r2SCAN meta-GGA gives a neutral vacant In site (Va_In) (site 2 of 3) in In5Sn3 (P4/mmm) (32-atom host supercell) (remark: doubtful) a N(E) within ~0.4 eV of E_F of 0.451 states/eV per atom.
HISS gives CoCu6Al (P4/mmm) a N(E) within ~0.4 eV of E_F of 0.235 states/eV per atom and a largest atomic spin magnetic moment of 1.980 Bohr magnetons.
r2SCAN+D4+SOC predicts that ThBrCl (P21/m) has a N(E) within ~0.4 eV of E_F of 0.426 states/eV per atom.
DFT (PBEsol) gives Cd substituting for Mg (next to 4 Ir and 10 Mg) in Mg6Ir2Ag (P-3m1) (1 in 24) a N(E) within ~0.4 eV of E_F of 0.387 states/eV per atom.
DFT (PBEsol) predicts that SrAuZn2Sn (I4mm) has a N(E) within ~0.4 eV of E_F of 0.375 states/eV per atom.
r2SCAN+SOC predicts that a neutral vacant Ti site (Va_Ti) in TiIr2Cu (P4/mmm) (32-atom host supercell) has a N(E) within ~0.4 eV of E_F of 0.805 states/eV per atom.
rVV10 gives Sb substituting for Se (2-fold site) in PtTeSe4 (C2/m) (1 in 24) a N(E) within ~0.4 eV of E_F of 0.383 states/eV per atom.
BEEF-vdW predicts that Ag2GeSbS4 (Pmn21) has a N(E) within ~0.4 eV of E_F of 0.128 states/eV per atom.